| Compound | Symmetry | Method | Remark | Result |
|---|---|---|---|---|
| CsRb3S2 | P-4m2 | rMS-RPBEl | - | hole mass (harmonic mean over directions) 2.895 m_e |
| orthorhombic TiSi$_{4}$C$_{5}$ | No. 44 | r2SCAN meta-GGA | doubtful | hole mass (harmonic mean over directions) 0.904 m_e |
| monoclinic Cs$_{4}$AuAgAs$_{2}$ | No. 12 | PBEsol+D3(BJ) | - | hole mass (harmonic mean over directions) 0.797 m_e |
| cubic Ca$_{4}$Te$_{3}$O | No. 221 | HSE06 hybrid DFT | - | hole mass (harmonic mean over directions) 0.522 m_e |
| chalcopyrite ZnSiN$_{2}$ | - | DFT-LDA | - | hole mass (harmonic mean over directions) 1.144 m_e |
| tetragonal InAsO$_{4}$ | No. 88 | DFT-LDA | doubtful | hole mass (harmonic mean over directions) 2.691 m_e |
| hexagonal CaAlBiO | No. 186 | SOGGA11 | - | hole mass (harmonic mean over directions) 0.181 m_e |
| orthorhombic Ba$_{4}$LiAg$_{3}$P$_{4}$ | No. 44 | r2SCAN meta-GGA | - | hole mass (harmonic mean over directions) 0.185 m_e; highest zone-centre vibration of the computed cell 366.1 cm⁻¹; energy of mixing from BaAgP and BaLiP in the P63/mmc structure -0.233 meV/atom |
| rhombohedral InGa$_{3}$AlN$_{5}$ | No. 160 | r2SCAN meta-GGA | - | hole mass (harmonic mean over directions) 0.557 m_e |
| monoclinic GaSeI | No. 12 | vdW-DF3-opt1 | - | hole mass (harmonic mean over directions) 0.449 m_e |
| KNaZn2As2 | P-3m1 | DFT (PBEsol) | - | hole mass (harmonic mean over directions) 0.088 m_e; shear modulus (Hill average) 25.72 GPa; Young's modulus (Hill average) 62.73 GPa; elastic constant C11 122.5 GPa; elastic constant C12 38.64 GPa |
| Ba2GaVO6 | Fm-3m | HSE06 hybrid DFT | doubtful | hole mass (harmonic mean over directions) 1.494 m_e |
| triclinic Cu$_{2}$GaAlOSe$_{3}$ | No. 1 | r2SCAN meta-GGA | doubtful | hole mass (harmonic mean over directions) 0.455 m_e |
| hexagonal KLaO$_{2}$ | No. 194 | DFT-LDA | doubtful | hole mass (harmonic mean over directions) 1.759 m_e |
| trigonal CsPbIrH$_{6}$ | No. 156 | rSCAN | - | hole mass (harmonic mean over directions) 2.445 m_e |
| rhombohedral Pb$_{2}$SnBr$_{6}$ | No. 166 | DFT-LDA | - | hole mass (harmonic mean over directions) 2.034 m_e; shear modulus (Hill average) 7.94 GPa; Young's modulus (Hill average) 20.85 GPa; elastic constant C11 33.85 GPa; elastic constant C12 13.97 GPa |
| PdAl2F6 | Fm-3m | TASK | - | hole mass (harmonic mean over directions) 1.765 m_e |
| rhombohedral InAlS$_{3}$ | No. 155 | r2SCAN meta-GGA | - | hole mass (harmonic mean over directions) 0.690 m_e |
| orthorhombic BiSbO$_{4}$ | No. 36 | r2SCAN meta-GGA | - | hole mass (harmonic mean over directions) 1.827 m_e |
| Zn7S6Se | R3m | DFT (PBEsol) | - | hole mass (harmonic mean over directions) 0.409 m_e; shear modulus (Hill average) 33.75 GPa; Young's modulus (Hill average) 88.27 GPa; elastic constant C11 130.3 GPa; elastic constant C12 53.80 GPa |
| InRhF6 | R-3 | DFT (PBEsol) | doubtful | hole mass (harmonic mean over directions) 5.880 m_e |
| cubic LiLuPdSn | No. 216 | r²SCAN+rVV10 | - | hole mass (harmonic mean over directions) 0.211 m_e |
| tetragonal Cd$_{2}$GeS$_{4}$ | No. 82 | r2SCAN meta-GGA | doubtful | hole mass (harmonic mean over directions) 1.188 m_e |
| tetragonal Ba$_{2}$Ag$_{2}$SeTeBr$_{2}$ | No. 99 | MN12-L | - | hole mass (harmonic mean over directions) 0.888 m_e |
| hexagonal RbAgTe | No. 194 | SCAN | - | hole mass (harmonic mean over directions) 0.141 m_e |
| monoclinic ZrSn$_{2}$S$_{4}$Se$_{2}$ | No. 8 | DFT-LDA | - | hole mass (harmonic mean over directions) 0.418 m_e; shear modulus (Hill average) 20.60 GPa; Young's modulus (Hill average) 52.20 GPa; Poisson's ratio (Hill average) 0.267 |
| hexagonal CsZnSb | No. 187 | rMGGAC | - | hole mass (harmonic mean over directions) 0.205 m_e |
| rhombohedral PbGe$_{2}$Si$_{3}$N$_{8}$ | No. 166 | r2SCAN meta-GGA | - | hole mass (harmonic mean over directions) 0.944 m_e |
| Cs2KInBr2Cl2 | P2/m | HLE16 | doubtful | hole mass (harmonic mean over directions) 2.358 m_e |
| tetragonal Cs$_{2}$SnF$_{3}$Br | No. 107 | DFT (PBEsol) | - | hole mass (harmonic mean over directions) 1.106 m_e |
| Mg2Hg2SSeTe2 | Cmm2 | DFT (PBEsol) | - | hole mass (harmonic mean over directions) 0.163 m_e; shear modulus (Hill average) 13.37 GPa; Young's modulus (Hill average) 36.40 GPa; Poisson's ratio (Hill average) 0.362; longitudinal speed of sound in a polycrystal 3.277 km/s |
| monoclinic InGa$_{2}$P$_{2}$As | No. 8 | r2SCAN meta-GGA | - | hole mass (harmonic mean over directions) 0.182 m_e |